Simulation summary

formula, case, theory, zero-point vibrational contribution to the activation energy out of the adsorbed precursor state [eV], ΔE_ZPE of the TS with respect to the separated reactants [eV], "change in zero-point energy on adsorption, before reaction [eV]", "zero-point vibrational contribution to the energy of reaction, with the separated reactants as the zero of energy and the product as the final state [eV]"
hydrogen-passivated silicon (110) surface outside the reaction site, "reaction PH3(g) → PH2* + H* (dissociative adsorption) at two bonded surface atoms (bare Si and bare Si), 1.25 nm² surface cell", r2SCAN+rVV10, -0.11, 0.00, 0.11, 0.07